Computed values

BaMg3Ga2Ge2O10Cl2 (space group C2) / HSE06 / atomic volume 13.8 A^3/atom
ThSiO (space group No. 63) / r2SCAN / net magnetization 0.00 μ_B/atom